Calculated properties

Formula  Space group  Functional  Free path beyond which half of the heat is carried at 300 K by the Boltzmann equation in r2SCAN [nm]  Share of the heat-carrying phonons' scattering that is by four-phonon collisions at 300 K by the Boltzmann equation in r2SCAN [%]
La4Te7  P-42m  r2SCAN+rVV10  17.8  7.9
Cu₆ZnFe₂Sn₃S₁₂  I-4, tetragonal  DFT-r2SCAN  175.2  16.9
thallium arsenide (TlAs)  F-43m, cubic  DFT-r2SCAN  306.5  54.0
Cu₂CdSnTeSe₃  Cm, monoclinic  DFT-r2SCAN  130.0  16.4